Relaxed structures from a DFT study of interstitial H near the interface of amorphous La2O3 on amorphous HfO2

They can include metastable forms and reference structures, such as a clean host or a free molecule. Learned potentials proposed many of the starting structures, and made any amorphous part.

A periodic cell (HHf40La36O134, charge -2, net moment 1 μB), relaxed in r2SCAN:
211
Lattice="11 0 0 0 11 0 0 0 24.8596" pbc="T T T"
La 2.099 9.177 0.143
La 1.227 4.702 0.298
O 4.405 6.164 0.285
Hf 9.688 7.149 0.346
O 8.287 2.165 0.355
O 0.608 7.373 0.849
La 7.541 10.563 0.885
O 0.783 10.833 0.881
La 4.351 1.873 1.074
O 0.302 3.033 1.5
La 7.606 4.336 1.456
O 8.905 8.563 1.451
O 5.992 8.422 1.644
O 9.487 5.683 1.752
O 2.923 8.378 2.135
O 6.061 0.685 2.307
O 3.702 3.76 2.363
La 4.043 5.984 2.823
La 0.774 0.788 2.979
O 6.389 5.659 3.064
La 4.588 9.763 3.147
O 3.256 0.781 3.209
La 0.793 7.933 3.307
La 7.724 7.675 3.387
O 9.536 0.17 3.455
O 8.19 3.46 3.542
La 10.613 4.261 3.689
O 1.577 5.843 3.781
La 7.595 1.224 4.038
O 0.99 2.576 4.55
La 3.484 2.755 4.535
O 9.748 7.822 4.483
O 6.657 9.412 4.497
O 1.101 9.983 4.463
O 4.291 4.943 5.035
O 3.896 8.226 5.028
O 5.797 2.267 5.299
La 6.614 4.508 5.267
La 9.893 10.047 5.687
O 7.34 6.644 5.818
O 10.008 4.342 5.884
O 8.52 0.905 6.241
La 2.685 10.425 6.195
La 2.636 6.382 6.324
O 0.699 7.641 6.523
La 5.727 8.258 6.521
La 9.624 6.545 6.627
O 2.839 1.905 6.737
La 0.501 2.582 6.917
O 5.085 10.463 7.129
O 0.598 10.844 7.173
La 6.591 1.222 7.439
O 1.664 4.527 7.647
O 9.1 8.808 7.653
O 4.325 5.803 7.9
O 3.07 8.696 7.856
O 6.468 3.506 8.003
La 3.896 3.466 8.284
La 0.67 8.828 8.547
O 9.621 6.027 8.949
O 5.92 8.121 9.091
O 0.511 2.353 9.345
La 4.363 9.973 9.386
O 7.425 0.215 9.538
O 4.475 1.365 9.569
La 7.713 4.812 9.572
La 8.062 8.893 9.699
La 0.57 4.926 9.913
La 3.983 6.623 9.973
O 1.704 7.087 10.02
O 2.088 10.315 10.032
La 9.71 0.959 10.207
O 2.895 4.083 10.371
O 10.244 9.59 10.401
O 9.123 3.359 10.541
La 2.108 1.414 10.786
O 5.899 4.099 11.134
La 6.141 1.788 11.301
O 3.93 8.595 11.57
O 7.817 6 11.707
La 1.315 8.848 11.796
O 8.348 1.181 12.133
O 0.084 1.264 12.238
O 4.446 5.905 12.331
O 10.792 7.091 12.35
O 7.632 9.557 12.324
O 3.875 1.68 12.375
O 0.911 4.621 12.408
La 3.164 3.947 12.765
Hf 6.388 5.159 12.832
La 9.674 3.182 12.889
La 8.666 7.69 13.097
O 2.062 10.748 13.198
Hf 4.244 7.704 13.331
O 7.218 3.318 13.353
O 2.245 7.419 13.542
O 6.02 0.776 13.603
Hf 8.034 10.985 13.642
O 6.238 7.2 13.673
Hf 0.719 6.143 13.814
Hf 3.877 0.381 14.004
O 9.827 9.921 14.117
Hf 0.425 0.476 14.247
O 4.397 9.439 14.42
O 9.575 1.497 14.544
O 5.215 4.382 14.463
O 1.315 2.258 14.611
O 10.591 4.529 14.72
O 7.883 5.813 14.824
O 2.383 5.005 14.876
Hf 6.285 2.475 14.956
O 10.252 7.162 14.976
O 4.197 2.003 15.077
O 7.645 8.952 15.424
O 4.463 7.066 15.481
H 0.741 9.279 15.509
O 7.473 0.796 15.678
Hf 6.579 7.125 15.743
O 2.717 10.91 15.878
Hf 1.129 3.676 15.961
Hf 9.855 8.893 16.031
O 8.054 3.357 16.07
Hf 4.126 4.873 16.123
Hf 9.381 5.391 16.152
O 10.958 0.301 16.329
Hf 3.977 9.097 16.425
O 5.133 10.989 16.47
Hf 9.265 1.487 16.676
O 5.447 3.037 16.865
O 2.912 3.418 16.871
O 0.403 5.693 16.863
O 8.721 7.167 17.047
Hf 6.867 10.237 17.022
Hf 3.766 1.51 17.179
O 10.642 2.997 17.177
O 5.938 5.574 17.195
O 5.765 8.432 17.241
O 2.32 8.345 17.305
O 8.854 10.446 17.407
Hf 1.425 10.317 17.462
O 3.342 6 17.627
O 10.855 8.921 17.771
Hf 7.09 3.681 17.885
O 1.839 1.394 18.022
O 8.746 4.879 18.07
O 7.872 1.831 18.221
O 3.481 10.38 18.243
Hf 1.43 6.615 18.289
Hf 4.836 6.269 18.947
O 1.422 4.516 18.991
O 6.253 10.323 18.974
O 10.094 1.083 19.128
O 4.64 1.705 19.128
Hf 0.574 2.635 19.139
Hf 8.886 6.541 19.172
O 8.466 8.526 19.211
Hf 9.847 10.04 19.304
O 0.922 10.325 19.529
O 6.846 6.529 19.616
O 10.855 6.946 19.65
O 4.475 4.572 19.826
O 7.043 3.459 19.885
Hf 4.476 10.802 19.945
O 2.716 6.639 20.068
O 4.778 7.957 20.067
Hf 6.679 8.638 20.148
Hf 8.447 1.879 20.346
O 9.948 3.317 20.32
O 1.728 2.624 20.81
Hf 5.266 2.843 20.786
Hf 2.433 4.684 20.803
O 8.486 10.766 20.787
O 3.151 9.657 21.131
O 10.334 9.111 21.227
O 9.062 5.863 21.294
Hf 1.219 9.95 21.439
O 5.742 9.964 21.419
O 0.652 5.212 21.506
O 4.136 1.071 21.629
O 6.724 1.692 21.623
Hf 3.606 7.637 21.826
O 7.569 7.947 21.794
Hf 10.821 7.03 21.928
O 3.737 3.516 22.007
Hf 10.107 4.051 22.275
O 6.134 4.227 22.319
O 9.095 2.202 22.419
O 1.536 8.122 22.405
Hf 7.36 5.954 22.515
Hf 8.571 9.57 22.523
O 1.04 0.471 22.615
O 2.989 5.841 22.583
O 5.388 6.667 22.68
Hf 2.467 2.031 22.773
Hf 4.97 10.687 23.165
O 0.639 3.135 23.361
O 8.402 4.402 23.446
O 9.701 8.084 23.363
Hf 7.26 2.573 23.477
Hf 4.516 4.765 23.613
O 4.088 8.76 23.571
O 10.618 5.752 23.667
O 6.702 9.415 23.825
O 3.296 0.612 24.028
O 9.067 10.733 23.971
O 6.054 1.008 24.17
O 3.074 3.394 24.355
O 7.417 6.641 24.455
La 10.493 1.414 24.56
Hf 5.672 7.761 24.659
O 5.854 3.628 24.782

A periodic cell (HHf40La36O134, net moment 1 μB), relaxed in r2SCAN:
211
Lattice="11 0 0 0 11 0 0 0 24.8596" pbc="T T T"
La 1.977 9.198 0.07
La 1.236 4.713 0.275
O 4.456 6.158 0.309
Hf 9.676 7.137 0.35
O 8.269 2.172 0.384
O 0.598 7.375 0.855
La 7.6 10.569 0.897
O 0.714 10.847 0.888
La 4.363 1.944 1.111
O 8.883 8.553 1.447
O 0.314 3.061 1.495
La 7.587 4.382 1.47
O 5.917 8.588 1.576
O 9.489 5.675 1.751
O 2.9 8.581 2.048
O 6.009 0.616 2.269
O 3.725 3.829 2.369
La 4.04 6.038 2.836
La 0.756 0.837 2.97
O 3.246 0.86 3.149
O 6.379 5.743 3.053
La 4.563 9.809 3.225
La 0.787 8.017 3.3
O 9.498 0.183 3.42
La 7.705 7.737 3.41
O 8.164 3.5 3.537
La 10.605 4.328 3.66
O 1.585 5.932 3.779
La 7.564 1.26 4.003
O 0.97 2.632 4.536
La 3.456 2.821 4.529
O 9.74 7.882 4.465
O 6.622 9.453 4.509
O 1.102 10.06 4.483
O 4.279 4.977 5.049
O 3.889 8.239 4.986
O 5.761 2.293 5.253
La 6.612 4.547 5.281
La 9.872 10.119 5.679
O 7.326 6.703 5.819
O 9.997 4.422 5.851
O 8.482 0.966 6.201
La 2.66 10.552 6.223
La 2.602 6.474 6.287
O 0.671 7.728 6.522
La 5.687 8.284 6.543
La 9.608 6.613 6.619
O 2.812 1.999 6.759
La 0.457 2.704 6.891
O 5.082 10.528 7.109
O 0.558 10.962 7.19
La 6.559 1.294 7.408
O 1.661 4.64 7.617
O 9.107 8.875 7.654
O 3.056 8.826 7.829
O 6.433 3.643 7.858
O 4.335 5.957 7.861
La 3.925 3.605 8.196
La 0.659 8.933 8.52
O 9.583 6.025 8.941
O 5.9 8.185 9.104
O 0.386 2.54 9.322
La 4.373 10.079 9.378
O 7.385 0.256 9.515
O 4.516 1.49 9.497
La 7.618 4.901 9.514
La 8.043 8.966 9.685
La 0.615 5.081 9.86
La 4.009 6.712 9.964
O 1.728 7.192 9.983
O 2.083 10.443 9.998
La 9.679 1.017 10.118
O 2.898 4.158 10.309
O 10.233 9.652 10.402
O 8.705 3.22 10.495
La 2.13 1.591 10.588
O 5.803 4.232 11.132
La 6.215 1.909 11.257
O 3.908 8.678 11.54
O 7.858 5.984 11.72
La 1.302 8.94 11.743
O 8.39 1.161 12.13
O 0.117 1.429 12.108
O 3.83 1.738 12.304
O 0.936 4.667 12.349
O 10.816 7.118 12.273
O 7.577 9.55 12.291
O 4.402 6.016 12.374
La 3.189 3.999 12.71
La 9.569 3.288 12.782
Hf 6.365 5.254 12.837
La 8.708 7.718 13.039
O 2.058 10.747 13.229
O 7.186 3.389 13.3
Hf 4.247 7.836 13.309
O 6.041 0.862 13.57
O 2.214 7.582 13.605
Hf 8.008 10.955 13.595
Hf 0.738 6.18 13.744
O 6.246 7.292 13.665
Hf 3.865 0.513 13.957
Hf 0.414 0.644 14
O 9.891 9.917 13.985
O 4.482 9.602 14.371
O 9.618 1.61 14.469
O 5.262 4.515 14.544
O 1.401 2.305 14.575
O 10.612 4.564 14.677
O 7.922 5.863 14.729
O 2.353 5.121 14.819
Hf 6.336 2.523 14.945
O 4.277 2.141 15.013
O 10.363 7.256 14.973
O 4.46 7.194 15.44
H 1.892 8.283 15.406
O 7.735 9.035 15.373
O 7.532 0.815 15.647
Hf 6.637 7.178 15.73
O 2.857 0.14 15.921
Hf 1.142 3.716 15.933
O 8.159 3.4 16.021
Hf 4.062 5.177 16.038
Hf 9.805 8.958 15.988
O 0.018 10.976 16.002
Hf 9.357 5.407 16.097
O 2.091 8.62 16.3
Hf 4.056 9.266 16.36
Hf 9.386 1.42 16.537
O 5.19 0.104 16.583
O 2.977 3.595 16.826
O 5.624 2.9 16.922
O 0.362 5.584 16.899
O 8.633 7.172 16.955
Hf 3.83 1.687 17.101
O 5.853 8.526 17.134
Hf 6.918 10.303 17.056
O 10.793 2.8 17.182
O 5.866 5.639 17.18
O 8.933 10.476 17.396
Hf 1.437 10.433 17.484
O 3.283 6.307 17.635
O 10.932 8.857 17.66
Hf 7.232 3.575 17.894
O 8.789 4.896 18.037
O 1.945 1.395 18.08
O 8.194 1.834 18.223
O 3.42 9.916 18.25
Hf 1.345 6.336 18.445
Hf 4.827 6.236 18.983
O 6.234 10.327 18.968
O 4.567 1.593 19.129
O 1.435 4.459 19.058
O 8.489 8.507 19.144
Hf 0.548 2.509 19.238
Hf 8.85 6.527 19.181
Hf 9.975 9.978 19.256
O 1.077 10.144 19.526
O 6.844 6.504 19.627
O 10.259 0.974 19.726
O 10.825 6.931 19.67
O 4.423 4.511 19.818
O 7.006 3.308 19.864
Hf 4.399 10.678 19.889
O 4.811 7.933 20.089
Hf 6.731 8.666 20.145
O 2.735 6.585 20.151
O 9.913 3.352 20.309
Hf 8.46 1.778 20.456
Hf 5.233 2.756 20.767
O 8.361 10.627 20.758
O 1.74 2.596 20.865
Hf 2.459 4.639 20.92
O 10.344 9.095 21.229
O 3.159 9.6 21.212
O 9.053 5.859 21.289
O 5.695 9.95 21.373
O 0.651 5.211 21.511
Hf 1.211 9.922 21.463
O 4.079 1.011 21.626
O 6.672 1.634 21.701
O 7.568 7.933 21.797
Hf 3.62 7.627 21.857
Hf 10.809 7.026 21.953
O 3.767 3.461 22.055
Hf 10.102 4.042 22.255
O 6.13 4.22 22.304
O 9.084 2.179 22.428
O 1.538 8.094 22.435
Hf 7.358 5.93 22.505
Hf 8.574 9.56 22.524
O 1.092 0.418 22.701
O 2.982 5.806 22.652
O 5.378 6.663 22.691
Hf 2.487 1.967 22.831
Hf 5.004 10.705 23.103
O 0.653 3.127 23.346
O 8.398 4.381 23.432
O 9.726 8.099 23.385
Hf 7.237 2.561 23.514
Hf 4.535 4.753 23.63
O 10.599 5.747 23.665
O 4.127 8.81 23.66
O 6.704 9.438 23.812
O 9.067 10.762 23.948
O 3.369 0.55 24.135
O 6.038 0.978 24.227
O 3.083 3.365 24.382
O 7.437 6.63 24.45
La 10.475 1.448 24.57
Hf 5.699 7.75 24.653
O 5.859 3.621 24.79

A periodic cell (HHf40La36O134, net moment 1 μB), relaxed in r2SCAN:
211
Lattice="11 0 0 0 11 0 0 0 24.8596" pbc="T T T"
La 1.978 9.16 0.091
La 1.228 4.698 0.309
O 4.436 6.157 0.294
Hf 9.675 7.114 0.349
O 8.281 2.166 0.367
O 0.596 7.351 0.867
La 7.612 10.548 0.917
O 0.719 10.823 0.876
La 4.367 1.94 1.1
O 0.32 3.026 1.499
La 7.585 4.354 1.469
O 8.874 8.52 1.45
O 5.911 8.567 1.582
O 9.503 5.631 1.728
O 2.899 8.55 2.062
O 6.01 0.599 2.261
O 3.72 3.804 2.362
La 4.041 6.008 2.843
La 0.756 0.793 2.971
O 3.247 0.836 3.127
O 6.378 5.712 3.053
La 4.562 9.787 3.232
La 0.797 7.966 3.331
O 9.487 0.147 3.404
La 7.699 7.706 3.419
O 8.158 3.468 3.545
La 10.599 4.278 3.681
O 1.581 5.871 3.771
La 7.565 1.227 4.013
O 0.967 2.583 4.542
La 3.453 2.777 4.532
O 9.737 7.84 4.469
O 6.614 9.421 4.514
O 1.104 10.023 4.484
O 4.28 4.943 5.04
O 3.876 8.202 4.994
O 5.76 2.254 5.262
La 6.602 4.506 5.294
La 9.875 10.073 5.692
O 7.325 6.661 5.819
O 10.005 4.372 5.873
O 8.485 0.917 6.201
La 2.656 10.471 6.242
La 2.607 6.402 6.316
O 0.681 7.677 6.51
La 9.609 6.567 6.626
La 5.682 8.233 6.553
O 2.821 1.931 6.745
La 0.475 2.628 6.91
O 5.073 10.465 7.126
O 0.565 10.882 7.197
La 6.563 1.232 7.419
O 1.663 4.562 7.64
O 9.106 8.831 7.658
O 6.455 3.556 7.907
O 4.334 5.859 7.877
O 3.068 8.719 7.852
La 3.908 3.512 8.25
La 0.655 8.848 8.545
O 9.602 6.018 8.949
O 5.913 8.128 9.107
O 0.457 2.416 9.334
La 4.368 9.996 9.394
O 7.401 0.227 9.533
O 4.487 1.401 9.536
La 7.674 4.827 9.543
La 8.056 8.92 9.697
La 0.583 4.972 9.9
La 3.985 6.643 9.967
O 1.705 7.106 10.006
O 2.087 10.35 10.014
La 9.697 0.975 10.174
O 2.884 4.076 10.35
O 10.241 9.604 10.409
O 8.955 3.279 10.521
La 2.124 1.476 10.686
O 5.857 4.127 11.114
La 6.164 1.806 11.289
O 3.921 8.609 11.567
O 7.868 5.915 11.75
La 1.31 8.867 11.778
O 8.368 1.15 12.147
O 0.095 1.352 12.203
O 4.415 5.916 12.339
O 10.801 7.093 12.337
O 7.633 9.529 12.331
O 3.857 1.659 12.35
O 0.919 4.635 12.399
La 9.592 3.236 12.847
La 3.155 3.935 12.755
Hf 6.359 5.16 12.822
La 8.679 7.662 13.084
O 2.038 10.721 13.229
O 7.181 3.307 13.328
Hf 4.236 7.717 13.324
O 6.026 0.77 13.597
O 2.232 7.466 13.563
Hf 8.033 10.953 13.638
O 6.235 7.2 13.662
Hf 0.731 6.15 13.798
Hf 3.867 0.388 13.982
Hf 0.407 0.583 14.125
O 9.883 9.891 14.128
O 4.422 9.458 14.421
O 9.584 1.537 14.538
O 5.218 4.385 14.477
O 1.368 2.27 14.607
O 10.589 4.534 14.709
O 7.884 5.817 14.822
O 2.385 5.027 14.87
Hf 6.289 2.459 14.95
O 10.275 7.184 14.99
O 4.203 2.001 15.064
O 7.67 8.958 15.427
O 4.463 7.069 15.473
O 7.494 0.778 15.667
Hf 6.57 7.123 15.736
H 1.063 8.757 15.694
Hf 1.13 3.694 15.948
O 2.743 10.899 15.912
O 8.068 3.341 16.056
Hf 4.123 4.902 16.113
Hf 9.374 5.399 16.135
Hf 9.773 8.898 16.054
O 10.992 0.108 16.217
Hf 3.979 9.11 16.404
O 5.141 0.021 16.509
Hf 9.294 1.446 16.656
O 5.457 3.021 16.869
O 2.912 3.437 16.867
O 0.393 5.656 16.877
O 8.713 7.176 17.041
Hf 6.859 10.249 17.039
O 2.218 8.361 17.114
Hf 3.78 1.536 17.161
O 10.691 2.915 17.165
O 5.937 5.577 17.195
O 5.775 8.447 17.215
O 8.854 10.438 17.417
Hf 1.446 10.354 17.529
O 3.348 6.053 17.634
O 10.85 8.94 17.761
Hf 7.111 3.656 17.87
O 1.869 1.372 18.049
O 8.759 4.871 18.053
O 7.911 1.816 18.202
Hf 1.419 6.548 18.309
O 3.484 10.255 18.27
O 1.431 4.512 19.004
Hf 4.846 6.247 18.964
O 6.264 10.309 18.986
O 10.127 1.048 19.133
O 4.625 1.671 19.133
Hf 0.579 2.621 19.161
Hf 8.892 6.517 19.179
O 8.479 8.503 19.216
Hf 9.86 10.01 19.326
O 6.856 6.504 19.634
O 10.861 6.937 19.647
O 0.946 10.301 19.561
O 4.462 4.545 19.825
O 7.04 3.417 19.873
Hf 4.477 10.769 19.933
O 2.727 6.631 20.095
O 4.79 7.94 20.077
Hf 6.695 8.618 20.155
O 9.95 3.297 20.31
Hf 8.449 1.851 20.352
O 1.732 2.606 20.831
Hf 5.265 2.825 20.785
Hf 2.443 4.671 20.834
O 8.488 10.745 20.791
O 10.348 9.099 21.24
O 3.168 9.638 21.168
O 9.071 5.851 21.287
O 5.75 9.947 21.407
O 0.654 5.202 21.503
Hf 1.234 9.931 21.469
O 4.128 1.046 21.647
O 6.714 1.667 21.638
Hf 3.621 7.634 21.846
O 7.579 7.935 21.806
Hf 10.822 7.015 21.939
O 3.743 3.493 22.022
Hf 10.116 4.032 22.271
O 6.128 4.227 22.305
O 9.098 2.185 22.41
O 1.547 8.105 22.428
Hf 7.365 5.932 22.499
Hf 8.579 9.56 22.539
O 2.994 5.831 22.599
O 1.089 0.433 22.674
O 5.388 6.675 22.681
Hf 2.489 2.002 22.807
Hf 5.003 10.701 23.122
O 0.659 3.123 23.354
O 8.403 4.383 23.427
O 9.725 8.086 23.381
Hf 7.263 2.556 23.491
Hf 4.522 4.76 23.616
O 10.615 5.738 23.662
O 4.123 8.809 23.652
O 6.71 9.428 23.836
O 9.082 10.737 23.969
O 3.364 0.566 24.119
O 6.06 0.977 24.199
O 3.084 3.377 24.366
O 7.434 6.619 24.448
La 10.487 1.435 24.569
Hf 5.699 7.741 24.653
O 5.861 3.62 24.771

A periodic cell (HHf40La36O134, charge -1), relaxed in r2SCAN:
211
Lattice="11 0 0 0 11 0 0 0 24.8596" pbc="T T T"
La 1.958 9.246 0.022
La 1.228 4.724 0.238
O 4.432 6.168 0.306
Hf 9.67 7.143 0.334
O 8.244 2.186 0.423
O 0.588 7.397 0.828
La 7.582 10.569 0.89
O 0.688 10.856 0.908
La 4.355 1.95 1.111
O 8.883 8.56 1.439
O 0.305 3.077 1.496
La 7.574 4.405 1.476
O 5.907 8.594 1.559
O 9.481 5.693 1.75
O 2.883 8.617 2.019
O 6.002 0.616 2.285
O 3.731 3.835 2.38
La 4.026 6.045 2.827
La 0.757 0.853 2.975
O 6.368 5.758 3.056
O 3.241 0.865 3.164
La 4.553 9.811 3.209
La 0.776 8.04 3.256
O 9.5 0.198 3.43
La 7.704 7.746 3.399
O 8.158 3.523 3.546
La 10.613 4.346 3.65
O 1.579 5.956 3.753
La 7.564 1.278 3.996
O 0.979 2.652 4.535
La 3.463 2.826 4.534
O 9.739 7.891 4.455
O 6.623 9.453 4.501
O 1.097 10.062 4.474
O 4.272 4.991 5.046
O 3.886 8.248 4.975
O 5.767 2.308 5.256
La 6.603 4.562 5.284
La 9.868 10.122 5.673
O 10.012 4.432 5.848
O 7.327 6.714 5.812
O 8.473 0.968 6.195
La 2.656 10.55 6.21
La 2.602 6.484 6.286
O 0.667 7.73 6.523
La 5.69 8.296 6.534
La 9.607 6.62 6.614
O 2.821 1.997 6.754
La 0.472 2.711 6.89
O 5.078 10.537 7.098
O 0.557 10.963 7.175
La 6.559 1.302 7.411
O 1.674 4.639 7.611
O 9.101 8.881 7.653
O 3.053 8.822 7.813
O 6.441 3.646 7.871
O 4.338 5.957 7.854
La 3.921 3.605 8.207
La 0.651 8.934 8.516
O 9.599 6.034 8.93
O 5.901 8.204 9.083
O 0.44 2.524 9.313
La 4.364 10.076 9.366
O 7.405 0.284 9.511
O 4.514 1.484 9.508
La 7.644 4.904 9.531
La 8.038 8.986 9.697
La 0.604 5.068 9.876
La 4.002 6.709 9.96
O 1.72 7.191 9.976
O 2.078 10.442 9.986
La 9.7 1.04 10.121
O 2.915 4.181 10.313
O 10.233 9.661 10.391
O 8.834 3.291 10.507
La 2.153 1.578 10.622
O 5.834 4.208 11.146
La 6.213 1.899 11.29
O 3.913 8.673 11.508
O 7.809 6.057 11.678
La 1.293 8.94 11.739
O 8.405 1.19 12.126
O 0.136 1.42 12.091
O 3.876 1.766 12.319
O 0.941 4.657 12.345
O 10.807 7.105 12.261
O 7.588 9.585 12.285
O 4.42 6.016 12.363
La 3.201 4.013 12.722
La 9.606 3.278 12.82
Hf 6.383 5.262 12.844
La 8.706 7.743 13.044
O 2.109 10.781 13.174
O 7.215 3.404 13.316
Hf 4.252 7.848 13.29
O 6.079 0.873 13.598
O 2.215 7.581 13.564
Hf 8.061 10.977 13.607
Hf 0.735 6.178 13.742
O 6.243 7.299 13.668
O 9.908 9.895 13.931
Hf 3.905 0.541 13.982
Hf 0.463 0.648 13.984
O 4.474 9.612 14.34
O 9.66 1.57 14.47
O 1.415 2.325 14.565
O 5.288 4.554 14.569
O 10.629 4.557 14.683
O 7.94 5.864 14.707
O 2.347 5.139 14.805
O 4.333 2.182 15.024
Hf 6.394 2.533 14.98
O 10.378 7.25 14.967
H 1.863 8.347 15.342
O 4.425 7.225 15.409
O 7.752 9.015 15.351
O 7.581 0.82 15.677
Hf 6.637 7.164 15.724
O 2.855 0.188 15.888
O 0.045 10.891 15.922
O 8.196 3.419 16.03
Hf 1.168 3.721 15.966
Hf 4.049 5.242 16.02
Hf 9.831 8.939 15.987
Hf 9.35 5.36 16.102
O 2.057 8.678 16.238
Hf 4.026 9.272 16.335
O 5.185 0.099 16.523
Hf 9.519 1.317 16.595
O 3.032 3.619 16.808
O 0.359 5.571 16.895
O 5.732 2.833 16.983
O 8.63 7.142 16.955
Hf 6.903 10.278 17.015
Hf 3.877 1.707 17.101
O 5.833 8.523 17.087
O 10.811 2.82 17.171
O 5.829 5.683 17.162
O 8.902 10.404 17.37
Hf 1.409 10.513 17.473
O 3.265 6.328 17.643
O 10.92 8.915 17.674
Hf 7.363 3.449 17.951
O 2.028 1.433 18.07
O 8.795 4.883 18.064
O 3.409 9.93 18.207
O 8.396 1.775 18.337
Hf 1.34 6.246 18.479
O 6.199 10.31 18.928
Hf 4.824 6.212 18.983
O 4.583 1.573 19.144
O 1.43 4.378 19.056
O 8.488 8.526 19.142
Hf 0.458 2.296 19.23
Hf 8.84 6.555 19.157
Hf 9.952 10.076 19.22
O 1.084 10.157 19.488
O 6.836 6.513 19.623
O 10.815 6.904 19.663
O 4.419 4.481 19.826
O 7.007 3.231 19.904
Hf 4.357 10.652 19.876
O 4.789 7.926 20.067
Hf 6.722 8.681 20.132
O 2.722 6.537 20.161
O 10.352 0.855 20.256
O 9.884 3.297 20.322
Hf 8.452 1.712 20.585
O 8.257 10.578 20.746
Hf 5.213 2.728 20.775
O 1.729 2.525 20.867
Hf 2.425 4.566 20.901
O 10.313 9.085 21.204
O 3.092 9.587 21.173
O 9.034 5.856 21.286
O 5.642 9.938 21.355
Hf 1.138 9.969 21.429
O 0.633 5.194 21.498
O 4.051 0.993 21.631
O 6.636 1.602 21.778
Hf 3.573 7.623 21.826
O 7.536 7.932 21.8
Hf 10.802 7.023 21.926
O 3.751 3.442 22.064
Hf 10.078 4.043 22.236
O 6.113 4.215 22.313
O 1.504 8.116 22.409
O 9.046 2.193 22.505
Hf 7.337 5.932 22.498
Hf 8.564 9.54 22.518
O 2.945 5.794 22.659
O 5.346 6.657 22.683
O 1.105 0.368 22.799
Hf 2.46 1.947 22.832
Hf 5.011 10.723 23.099
O 0.629 3.117 23.338
O 8.379 4.4 23.443
O 9.715 8.089 23.368
Hf 7.202 2.582 23.557
Hf 4.505 4.764 23.612
O 4.111 8.825 23.635
O 10.595 5.748 23.655
O 6.689 9.45 23.801
O 9.053 10.759 23.94
O 3.384 0.548 24.155
O 6.027 0.982 24.272
O 3.061 3.36 24.386
O 7.412 6.647 24.442
La 10.45 1.457 24.584
Hf 5.667 7.758 24.633
O 5.832 3.642 24.81
